Formula & Space group & System & Method & D(E) averaged from about 0.2 eV below to about 0.2 eV above E$_F$ [states/eV per atom] \\
\hline
RuLaGe$_3$(100) surface & I4mm & 4.4-Å-thick slab & HSE03+SOC & 0.443 \\
HfSeTe & P$\bar{3}$m1 & - & DFT-LDA & 0.199 \\